Compound  Space group  System  Functional  Remark  Result
monoclinic Cd3GaInO8Sn  #8  -  DFT (PBE)  doubtful: it includes the strain energy of another functional's geometry  mixing enthalpy with respect to Cm Cd3Ga2SnO8 and Cm Cd3In2SnO8 -10.55 meV/atom
trigonal C6Si5Sn  #156  -  DFT (PBEsol)  -  formation energy from the elements 0.00 eV/atom
rhombohedral C2CdO6Zn  #148  -  DFT (PBEsol)  -  mean clamped-ion dielectric constant 3.448; directionally averaged long-wavelength refractive index 1.857; refractive index difference ne − no -0.255
wadsleyite (Mg2SiO4)  Imma  neutral Li interstitial, 28-atom cell, from the pure elements  DFT (PBEsol)  -  formation energy 2.57 eV